## In<sub>4</sub>SnTe<sub>5</sub> (I4/mmm), (1 0 0) surface, film 8.8 angstroms in thickness
BEEF-vdW results
remark: doubtful: it includes the strain energy of another functional's geometry
surface energy: 0.22 J/m2